Calculated properties

1. combined attack of HF and H3O⁺ on an In(OH)F(H2O)-OIn(OH)2(H2O) cluster representing In2O3 with In–O bond rupture in aqueous medium, with 3 extra waters treated explicitly, 1 mol L⁻¹ preassembled etchant, metal first coordinates the incoming group: LC-ωPBE-D3(BJ)/SMD//B3LYP-D4 (remark: this method missed its lab check; the metal has fewer neighbors than in many solids, so may react far more easily than its film; the metal may hold too few waters; ωB97M-V's barriers on metals are below measured ones; forms with a further bridge, which can be much lower, were left out) ΔG‡ at 25 °C (maximum rise in G from the reactants or any prior minimum) 45.0 kJ/mol, log10 of the pseudo-first-order Eyring rate constant per bond in s⁻¹ at 25 °C and 1 mol/L preassociated etchant 4.9